Computed values

Within HSE06 hybrid DFT, AlSnAsO6 (space group P312) is found to have a computed direct band gap of 3.71 eV, a density of 5.98 g cm⁻³ and a signed distance to the hull of all other phases (positive above) of 45 meV per atom.
Within r2SCAN+rVV10, Ca1 O6 Sr1 Ti2 (space group #40) (spin-unpolarized) is found to have a computed direct band gap of 2.52 eV.
TlAgSe (space group Pnma) was studied in HSE06 hybrid DFT, where its computed direct band gap equals 1.21 eV.
Br2 Ca1 Cl4 (space group #10) was studied in HSE06 hybrid DFT, where its computed direct band gap equals 2.48 eV.